Calculated properties

hybrid DFT (HSE06) gives Nb_W defect in a free-standing WSi2N4 monolayer a stable charge state at midgap Fermi level of -1 e, a highest accessible stable charge state q of 0.00 e and a stable charge state, min. of -1 e.

DFT (PBEsol) gives (Sc, Nb) co-doped SrTiO3 perovskite (1 Sc and 1 Nb on Ti sites per 8 f.u.) (lowest arrangement found, stress-free, space group P1, pseudocubic axes a ≤ b ≤ c, single domain at 0 K and fixed strain) (remark: the same calculation in r2SCAN+rVV10 missed its lab check; functionals give different space groups; seems to include a switch that may be irreversible; the cell is polar, so this may be a frozen ferroelectric's response; omits the quantum motion that keeps real SrTiO3 non-polar) a large-signal permittivity along a over ±1 MV/cm of 204, a polarization change ΔP along a under 1 MV/cm applied in the dielectrically stiffer sense of 9.78 μC/cm2, a stored energy density at 1 MV/cm along a (stiffer field polarity) of 4.09 J/cm³, an electric-field-induced polarisation at 1 MV/cm along the softer of the ±a directions of 26.14 μC/cm2 and a capacitive energy density at an a-axis electric field of 1 MV/cm with the softer polarity of 4.05 J/cm³.

HSE06 on r²SCAN geometries predicts that InGaZnO4 (space group R3m) doped with 3.1×10²¹ cm⁻³ Sc on 25% of the Zn sites (crystal with Ga and Zn in separate layers, periodic array of neutral dopants, at the undoped r2SCAN lattice, no spin-orbit coupling) (remark: not checked against measurements) has a free-electron-to-donor ratio n/ND of 1 and a theoretical band gap of the pristine host of 2.996 eV.

PBE0-D3(BJ)/SMD//B3LYP-D4 gives the wet-etch step in which aqueous HF2⁻ and NH4⁺ together break the Si-O bond of the SiO2 model Si(OH)F2-OSi(OH)3 (3 further explicit waters, etchant at 1 mol/L, its parts already together, an alternative to the lowest path found, associative path) (remark: this method missed its lab check) a maximum Gibbs energy rise from the reactants or any minimum to a later transition state at 25 °C of 39.7 kJ/mol.

optB88-vdW//rev-vdW-DF2 gives rock salt zirconium nitride (remark: not checked against measurements) a harmonic-phonon reaction free energy for formation from solid Zr and N2 gas (200 °C, 1 bar) of -1.712 eV per atom, a harmonic-phonon reaction free energy for formation from solid Zr and N2 gas (300 °C, 1 bar) of -1.664 eV per atom and a harmonic-phonon reaction free energy for formation from solid Zr and N2 gas (400 °C, 1 bar) of -1.616 eV per atom.

r²SCAN+rVV10//rev-vdW-DF2 gives the bond scission of adsorbed SiCl3 that gives SiCl2* and Cl* on ruthenium (0001) (remark: not checked against measurements) a ΔrE for separately adsorbed species of -0.92 eV.

hybrid DFT (HSE06) gives oxygen vacancy in amorphous In–Ga–Zn–O (In:Ga:Zn = 4:2:3) (Fermi level at the conduction band minimum, against ½O2) (remark: a learned potential made the glass; not checked against measurements; some of its traps are shallow in r2SCAN, and may ionise in a larger cell) a formation energy spread (1σ) over sites at charge 0 of 0.33 eV.

DFT (r2SCAN) gives an O atom (bonded to 1 In and 2 Zn; 2.85 Å from the defect) at interstitial H (charge -1; as H on metal; nearest metals In at 1.9 Å, In at 2.3 Å, Zn at 2.6 Å, Zn at 2.9 Å and In at 3.2 Å) in non-crystalline In-Zn oxide of metal composition In:Zn = 5:1 (remark: not checked against measurements; a learned potential made the glass; usually not the lowest form at this charge; without the cell's charged background, about 0.2 eV higher per unit of positive charge; with the core hole its sign may differ) an O 1s binding energy shift in the initial-state approximation, relative to the O mean in the pristine film of -0.61 eV and an initial-state contribution to the O 1s binding energy shift, referenced to the same atom with no defect present of -0.07 eV.

r²SCAN with HSE06 band edges predicts that Cl at an interstitial site (Cl_i) in c-silicon (with the pure elements as reservoirs) (remark: a lower state may be missing; not checked against measurements) has a midgap formation energy of 2.08 eV and a most stable charge state with the Fermi level at midgap of 1 e.

rev-vdW-DF2//r²SCAN+rVV10 predicts that the reaction Rh* + 2 HCOOH(g) → Rh(HCOO)2(g) + H2(g) at the added Rh atom (originally bonded to 3 Rh) on adatom-bearing Rh(111) (1.55 nm² cell) (remark: not checked against measurements; its electronic state is in doubt; r2SCAN+rVV10's magnetism here may be an artefact) has an overall reaction energy per atom removed of 1.58 eV.

r²SCAN+SOC + Boltzmann transport with a constant mean free path predicts that ZrCo2Si2 (space group I4/mmm, no. 139) (r2SCAN structure) (remark: the same calculation in r2SCAN missed its lab check) has a Hall carrier concentration nH at 295 K (from the magnitude of the mean RH) of 23.2 ×10²² cm⁻³ and a Hall mobility per nanometre of carrier mean free path (T = 295 K) of 0.208 cm² V⁻¹ s⁻¹.

r²SCAN+rVV10 predicts that WF6 adsorbed on a full inhibitor layer of acetic acid (bound by AcOH + NH2* → C2H3O2* + NH3; 4.3 per nm²), less one molecule per cell, on amorphous Si3N4 with 4.3 NH2 and 4.3 NH per nm² (1.16 nm² cell) (remark: one patch of a glass that a learned potential made; the slab has a lower form) has a minimum W(molecule)–N(surface) distance of 2.24 Å, an elevation of the precursor's W above the highest non-hydrogen atom of the undisturbed layer of -0.9 Å and a net Bader charge of the adsorbed molecule of -0.32 e.